DFT results

r2SCAN+rVV10 gives a shorted capacitor of polar (Pca21) Hf0.5Zr0.5O2 (001) between Ni(001) electrodes (10 cation planes thick, ordered alloy, fcc Ni strained to fit the film, abrupt single-domain model, polarization counted from cubic fluorite, planes counted from the interface that the polarization points away from) (remark: not checked against measurements) a layer-resolved out-of-plane cation–anion polar shift (cation layer 2) of 0.30 Å, a layer-resolved out-of-plane cation–anion polar shift (cation layer 3) of 0.31 Å, a layer-resolved out-of-plane cation–anion polar shift (cation layer 4) of 0.31 Å, a layer-resolved out-of-plane cation–anion polar shift (cation layer 5) of 0.31 Å, a layer-resolved out-of-plane cation–anion polar shift (cation layer 6) of 0.31 Å and a layer-resolved out-of-plane cation–anion polar shift (cation layer 7) of 0.31 Å.
r2SCAN+rVV10 with HSE06 band edges + a hydrogenic model with r2SCAN's band mass predicts that substitutional lanthanum on the cadmium site in cadmium telluride (CdTe) (best-case growth conditions for incorporation, μ_La = -3.14 eV and μ_Cd = 0 eV with the elemental standard states as zero) (remark: not checked against measurements) has a formation energy (charge 0, Fermi level at VBM) of 1.98 eV.
r2SCAN with semicore states gives an In atom (bonded to 5 O at 2.10 to 2.16 Å) in amorphous phase of In-Ga-Zn-O with 2:3:1 cation stoichiometry (pristine structure from quench run 6) (remark: such values missed their lab check, which had only other elements; a learned potential made the glass) a C_Q (e²qQ/h) of ¹¹⁵In of 128 MHz.
HISS gives a Si dangling bond (backed by three Si, a centre of the Pb family) with added OH near the interface of Si2N2O on Si(001) (0.9 Å into the Si from interface 1) (remark: one site in one model; the site was built around H, so may be tight; a lower structure may be missing; its depth differs with its charge; not checked against measurements) a reaction energy for passivation exchanging atoms with gas-phase O₂ and H₂, Fermi level at mid-gap of Si, exothermic negative of -4.01 eV and an energy of passivation by H₂O with elimination of 1/2 H₂ (EF midway between the Si VBM and CBM, negative if exothermic) of -1.25 eV.
RPBE//rev-vdW-DF2 predicts that MoCl₄* → MoCl₃* + Cl* on Mo(110) precovered with 10.7 CO/nm² (supercell area of 1.12 nm²) (remark: it may split as it lands; a ligand has nearly left the adsorbed molecule; the saddle has no imaginary mode on a rigid slab; the reactant is unbound in this method, so this means little) has an activation barrier relative to the adsorbed reactant of 1.92 eV.
HSE06 gives HfO₂:(Sc,V) in the polar Pca2₁ phase, on 9.38% and 9.38% of cation sites respectively (relaxed lattice parameters and positions (zero stress), one Hf₂₆Sc₃V₃O₆₄ SQS, no configurational averaging) (remark: not checked against measurements) an a of 5.286 Å, a lattice constant b of 5.002 Å and a unit-cell parameter c of 5.053 Å.
B2GP-PLYP-D3(BJ)//ωB97X-D3(BJ) gives the gas-phase dissociative electron attachment e⁻ + PtHMe(cod) → PtH(cod)⁻ (rearranged) + CH3 (cod: 1,5-cyclooctadiene) (remark: not checked against measurements) a thermodynamic threshold energy at 0 K of 1.87 eV.
HSE06 + one-dimensional multiphonon theory gives a pair made of substitutional aluminum on the silicon site and substitutional tin on the silicon site in low quartz (SiO₂) (total magnetic moment 0 μB for q = -1 and 1 μB for q = -2) (remark: the same atoms are lower as another defect; the pair isn't bound at some charges; the carrier changes its orbital on the way; from an extrapolated curve; the repulsion is overstated; such values missed their lab check badly, and real capture can be far faster) a direct NMP electron capture cross section, 300 K, charge state -1 of 1.9e-22 cm², a direct NMP electron capture cross section, 450 K, charge state -1 of 1.3e-20 cm², a Cn (300 K, direct multiphonon capture, defect charge q = -1 before capture) of 3.2e-15 cm³/s and an activation energy of the electron capture cross-section near 300 K, charge state -1 of 0.31 eV.
ωB97M(2) with measured sublimation enthalpies and rev-vdW-DF2's formation energy of the solid predicts that the reaction 2 Ni(iPr-dad)2(g) + 3/2 [Al(N(CH3)2)3]2(g) → Ni2Al3(s) + 9 CH3NCH2(g) + 8 CH3CCH(g) + 8 HCN(g) + 33/2 H2(g) (iPr-dad: 1,4-diisopropyl-1,4-diazabutadiene) (remark: the same calculation in ωB97M-V missed its lab check) has an enthalpy of reaction at 298 K of 39.77 eV.
HSE06 predicts that substitutional rhenium on the silicon site in zinc-blende Si₀.₅Ge₀.₅ (space group F-43m, cubic) (ordered alloy, charge state +1, spin S = 1, near-Td) (remark: a mean over unlike nuclei or directions) has a total germanium spin population of -0.10 electrons, a total rhenium spin population of 1.90 electrons and a total silicon spin population of 0.20 electrons.
harmonic transition-state theory on rev-vdW-DF2 gives loss of one Cl atom from adsorbed AlClI to the surface, forming AlI* and Cl*, on Al-terminated NiAl(100) (remark: this method missed its lab check on barriers) a log10(k1/s⁻¹), forward step, T = 200 °C of 9.9, a log10(k1/s⁻¹), forward step, T = 300 °C of 10.3, a log10(k1/s⁻¹), forward step, T = 400 °C of 10.6 and a log10 of the site-normalized backward rate constant in s⁻¹ at unit coverages, 300 °C of 6.5.
PBEsol ΔSCF on r2SCAN+rVV10 geometries predicts that a C atom (bonded to O and 2 C; one of 3 alike) of intact adsorbed Ir(acac)3 on bare Ir(111) (coverage 0.63 per nm²) (remark: not checked against measurements; a charge-transfer final state, so the main line may lie higher) has a core-level C 1s binding-energy shift (relative to C bonded to O and 2 C in gaseous Ir(acac)3, after adding the adsorbate-free surface's work function) of 0.27 eV.
GGA-PBEsol predicts that the band of the torsion of CH3 bonded to N (one mode per cell) at the reacting site after the step SiMe3(NMe2) → SiMe3* + NMe2* on bare GaAs(110) surface (1.4 nm² surface cell) (remark: the product may have lower forms) has a ν̃_harm of 288 cm-1.
HISS gives oxygen vacancy near the GeO₂/Ge(001) interface (1.9 Å into the amorphous GeO2 from interface 1, total charge 0, reaction: Ge-Ge + HF → Ge-F + H-Ge) (remark: one path at one site in one model; the products have a lower arrangement; not checked against measurements) an energy of the transition state relative to the final state of 1.64 eV and an EFS − EIS of 0.40 eV.
HISS predicts that the nickel interstitial in monoclinic HfO₂ (space group P2₁/c, monoclinic) (total magnetic moment 1 μB for q = +1 and 0 μB for q = 0) (remark: a lower electronic state was found; other motions may carry the capture; one vibration describes it poorly; the host also self-traps holes; such barriers missed their lab check, and real ones can be far lower) has a hole capture barrier from Marcus theory (initial charge state 0) of 1.54 eV.
r²SCAN predicts that silver diffusion in the Ru lattice (remark: this method missed its lab check) has an energy penalty for substitutional occupancy by Ag relative to its most stable state there of 0.00 eV and an energy of substitutional Ag paired with an Ru-site vacancy, relative to the lowest-energy Ag state there of 2.43 eV.
r²SCAN gives an In atom (bonded to 6 O; 3.50 Å from the defect) at interstitial H (charge -1; as H on metal; nearest metals Ga at 1.6 Å, In at 2.5 Å, Ga at 2.7 Å, Ga at 2.8 Å and In at 3.5 Å) in amorphous ternary oxide containing indium and gallium in a mole ratio of 1 to 2 (remark: not checked against measurements; a learned potential made the glass; usually not the lowest form at this charge; includes a lasting rearrangement of the glass; without the cell's charged background, about 0.2 eV higher per unit of positive charge; with the core hole its sign may differ) an initial-state In 1s binding energy relative to the average for indium in the defect-free film of -0.68 eV and a change in the atom's initial-state In 1s binding energy on introducing the defect of 0.03 eV.
PBEsol on r2SCAN+rVV10 geometries gives a Pca2_1 ZrO₂ (111) slab in vacuum (6 cation layers) (polarization along the c axis, 1×2 cell, 2 added OH⁻ ions on the positive face and 2 added H⁺ ions on the negative face, 1 Si_Zr in the 92 Å² cell, dopants in the middle layers) (remark: not checked against measurements) an energy to dissolve Si, consuming low cristobalite and producing monoclinic ZrO₂ of 1.900 eV per Si.
RPBE//r2SCAN+rVV10 predicts that the reaction Zr(hfac)3* + F* → Zr vacancy + ZrF(hfac)3(g) at a top Zr atom (originally bonded to 6 F; already out on the surface, 6.4 Å from its lattice site) on F-terminated m-ZrO₂(-111) (18.0 F nm⁻²) (rebuilt surface, 1.33 nm² simulation cell) (remark: not checked against measurements; crowded by its periodic images; the surface has many rebuilt forms, and lower ones may exist; the surface is metastable, as it has a lower form) has an energy change on desorption of the etch product of -0.78 eV.
HSE06 predicts that a pair made of a substitutional selenium impurity and the chlorine interstitial in Si (ground-state configuration in each charge state) (remark: it may have changed its form) has a change in defect formation energy at -2% biaxial strain in the (001) plane, most favorable orientation, charge state +1, Fermi level at the VBM of 393 meV.
HSE06 on r2SCAN geometries predicts that the 4H polytype of SiC (P6₃mc) in which thallium occupies 1.56% of the carbon sites (7.6×10²⁰ dopants per cm³) (periodically repeated neutral dopants, h site coordinated by 4 Si, r2SCAN lattice constants of the pristine host, site symmetry 3m, no SOC) (remark: not checked against measurements; another form is close in energy, and other methods may prefer it) has a ΔEV on doping (host-core aligned) of -0.117 eV, a VBM spectral weight of 86 %, a Tl contribution to the valence band maximum of 0.6 %, a VB edge exchange splitting (minority spin minus majority spin) of 0.011 eV, a host-core-aligned shift of the conduction band minimum (CBM) with doping of 0.012 eV and a spectral weight retained by the conduction band edge of 93 %.
rev-vdW-DF2 gives the band of the wag of CH2 bonded to two C (mixed with the bend of CH bonded to two C and Ru; the higher in wavenumber of 2 such; one mode per cell) at the reacting site after the step Ru(chd)(CO)3 → Ru(chd)(CO)2* + CO (chd = 1,3-cyclohexadiene) on β-Si₃N₄(0001) with 6.0 NH₂/nm² and 6.0 NH/nm² (1.5 nm² surface cell) (remark: such values missed their lab check in r2SCAN+rVV10; the product may have lower forms) a ν̃_harm of 1290 cm-1.
ωB97X-D3(BJ) gives gaseous TaBr3Cl2 a magnitude of the dipole moment of 0.01 D.
RPBE on rescaled r2SCAN geometries predicts that an isolated [0001] nanowire with a diameter of 0.97 nm, made of intermetallic Pt₂Al₃ (space group P-3m1, trigonal) (24 atoms per unit cell, composition Al₁₄Pt₁₀) (remark: this method missed its lab check on elements' work functions) has a workfunction ϕ of 4.48 eV.